Computed values

Compound & Symmetry & Method & Result \\
\hline
RuCrBa$_{2}$O$_{6}$ & P$\bar{6}$m2, no. 187 & r2SCAN+U & ρ 6.46 g/cm³; decomposition energy ΔE$_{d}$ (compound minus competing phases) 16 meV atom⁻¹ \\
HfSn2O6 & Pnnm & r2SCAN & V/N 12.3 Å³ per atom \\
Gd2BeO4 & Pna21 & r2SCAN & enthalpy of formation -3.43 eV per atom \\
SrGeB$_{2}$Se$_{6}$ & P3$_{2}$, no. 145 & PBEsol & enthalpy of formation -0.55 eV per atom \\